{"compound": "trigonal SnPt2S3Se3", "space_group": "P3m1", "system": "-2.4% biaxial strain in the (0001) plane, other dimensions held", "method": "HSE06+D3", "calculated bandgap energy [eV]": 1.3}
{"compound": "C4N5Se3", "space_group": "P-1", "method": "r2SCAN+D3(BJ)", "calculated bandgap energy [eV]": 0.0}
{"compound": "AgHgAl2O4", "space_group": "P-6m2", "method": "r2SCAN", "calculated bandgap energy [eV]": 0.0}
{"compound": "orthorhombic KHg2F5", "space_group": "Immm", "method": "rSCAN", "calculated bandgap energy [eV]": 1.9}